P42/mnm TaO2(100) on P42/nmc HfO2(100), fit 2
functional: r2SCAN+rVV10 with HSE06 band edges
remark: this method failed a lab check: a barrier's change between two metals on one substrate
electron barrier: 1.93 eV
hole barrier: 4.37 eV

SnS on MoS2
functional: HSE06 with r2SCAN's spin-orbit shift
calculated lower sheet's gap: 2.07 eV
calculated upper sheet's gap: 2.13 eV

Ni₂Si(001) on MgO(100)
functional: r2SCAN+rVV10
shortest distance across: 2.02 Å
interface dipole: 1.77 eV

Si(110) with a Na₂Se(110) overlayer
functional: r2SCAN+rVV10 with HSE06 band edges
valence offset (film less substrate): -2.04 eV
conduction offset (film less substrate): -0.207 eV

TaRu(101) on Au(100), coincidence cell 3
functional: r2SCAN+rVV10
work of separation: 3.58 J/m²
shortest distance across: 2.64 Å
contact potential: -0.527 eV

P-3m1 CaMg2Bi2(0001) on Cmc21 Cs2Se3(110)
functional: r2SCAN+rVV10 with HSE06 band edges
valence offset (film less substrate): 1.47 eV
conduction offset (film less substrate): 0.400 eV

GaAs/Al₀.₆₈₇₅Ga₀.₃₁₂₅As heterojunction grown on GaAs(001)
functional: HSE06 + SOC
electron barrier from the first layer into the second: 0.253 eV
hole barrier from the first layer into the second: 0.397 eV
calculated first layer's gap: 1.30 eV
calculated second layer's gap: 1.95 eV

ordered Mg₀.₅Cd₀.₅O (R3̄m), element: O
functional: r2SCAN, with a core hole
mean O 1s binding energy with a core hole: 527.90 eV
range of the O 1s binding energies over the sites: 0.00 eV

CaBr₂(100) on HfSiO₄(101), coincidence cell 2
functional: r2SCAN+rVV10
work of separation: 1.22 J/m²
shortest distance across: 2.35 Å
interface dipole: 3.25 eV

Sc5O2 (C2/m)
functional: DFT (r2SCAN)
density: 3.58 g/cm³
energy above competing phases: 59 meV/atom
cohesive energy: 5.47 eV/atom
states at Fermi level: 0.59 per eV per atom

P4/nmm SnO(001) on P-4m2 Ga2AsP(100) [zincblende (110)]
functional: r2SCAN+rVV10
work of separation: 0.533 J/m²
shortest distance across: 2.72 Å
interface dipole: -0.867 eV

Na(110) on K₃P(101̄0)
functional: r2SCAN+rVV10
shortest distance across: 2.83 Å
interface dipole: 0.912 eV

LaOS(201) with a ZrOS(100) overlayer
functional: r2SCAN+rVV10 with HSE06 band edges
valence offset (film less substrate): -1.64 eV
conduction offset (film less substrate): -0.674 eV

WTeS on ZrS2
functional: HSE06 with r2SCAN's spin-orbit shift
calculated lower sheet's gap: 1.98 eV
calculated upper sheet's gap: 1.65 eV

HfN(100) on RbI(100)
functional: r2SCAN+rVV10
shortest distance across: 3.40 Å
interface dipole: 0.665 eV

SnZr/a-SiO₂
functional: DFT (r2SCAN)
remark: a learned potential made the glass
effective work function: 4.21 eV
work function of the parted electrode: 4.20 eV
unrelaxed work of separation: 0.455 J/m²

Pt(111) on PdCoO₂(011̄5)
functional: r2SCAN+rVV10
work of separation: 2.72 J/m²
shortest distance across: 2.57 Å
contact potential: 1.52 eV

YIr₂(111) on TiSi₂(001) [Fddd]
functional: r2SCAN+rVV10
work of separation: 3.89 J/m²
shortest distance across: 2.37 Å
contact potential: -0.0766 eV

rhombohedral Al₂O₃(011̄2) with a Cs₂P₃(001) overlayer
functional: r2SCAN+rVV10 with HSE06 band edges
valence offset (film less substrate): 6.14 eV
conduction offset (film less substrate): -0.666 eV

P63/mmc Lu(0001) on P63/mmc Ru(0001)
functional: r2SCAN+rVV10
work of separation: 4.43 J/m²
shortest distance across: 2.51 Å
contact potential: -1.71 eV

orthorhombic BaTiO₃(010) with a PbS(100) overlayer, coincidence cell 2
functional: r2SCAN+rVV10 with HSE06 band edges
valence offset (film less substrate): 2.66 eV
conduction offset (film less substrate): -0.414 eV

In₀.₆₂₅Al₀.₃₇₅P/AlAs heterojunction grown on GaAs(001)
functional: HSE06 + SOC
electron barrier from the first layer into the second: -0.120 eV
hole barrier from the first layer into the second: -0.0942 eV
calculated first layer's gap: 2.19 eV
calculated second layer's gap: 1.97 eV

Ni₃P(100) on CsH(100), coincidence cell 2
functional: r2SCAN+rVV10
remark: this method failed a lab check: work of separation
work of separation: 1.35 J/m²

M-fergusonite LuNbO₄
functional: DFT (r2SCAN)
calculated band gap: 4.09 eV